Calculated properties

Q: What does r²SCAN+rVV10 give for the (101) face of LiTeBr4 (P-1, #2)?
A: The surface formation energy is 0.1 J/m².